Calculated properties

We ran HSE06 on Si at the As position neighboring a Ga vacancy in gallium(III) arsenide (charge -1, spin 1/2, about Cs symmetry, nucleus: As with 3 Ga at 2.46 Å, with the most spin) (remark: this charge is never the stable one; the isotropic part lacks core polarization; in a test radical the isotropic part was over 25% off the all-electron value) and found that its isotropic part of the ⁷⁵As hyperfine interaction is 310 MHz and its b(⁷⁵As) (anisotropic hf term, A∥ = a + 2b) is 193 MHz.